With PBE+D3(BJ), we obtain for an ultrathin sheet of NbSe2 (niobium(IV) selenide) (P6_3/mmc) (layer count 4) an electronic DOS in a window of about ±0.2 eV centered on the Fermi energy of 0.867 states/eV per atom. With PBE+D3(BJ), we obtain for a neutral selenium vacancy (next to 3 W) in WTaS2Se2 (P3m1) (24-site supercell) a mean outward relaxation of the nearest neighbours around the defect of -0.059 angstrom and a largest atomic shift in the host crystal of 0.069 angstrom.